First-principles data

Task: estimate the PBEsol result for the band of the rock of CH3 bonded to Si (mixed with the antisymmetric Si-C stretch of CH3 bonded to Si; the 3rd highest in wavenumber of 3 such; 2 modes per cell) at the reacting site before the step O-SiMe3* + HfCl4 → O-HfCl3* + SiMe3Cl (earlier: SiMe3(NMe2) binds at O-H and loses NMe2 as HNMe2) on α-cristobalite SiO2(101) slab bearing 4.9 single silanols (≡Si-OH) per square nanometer of surface (1.6 nm² cell) (remark: not checked against measurements; less sure, as it couples to atoms that were held).
Answer: IR band intensity per simulation cell (electric field along the surface normal) 0.1 km/mol